Simulation summary

Task: estimate the r2SCAN+rVV10 result for NaPd2S3 [P6_3mc].
Answer: frequency of the lowest Γ-point optical mode 24 cm^-1 and highest zone-centre vibrational frequency including the LO shift 345 cm^-1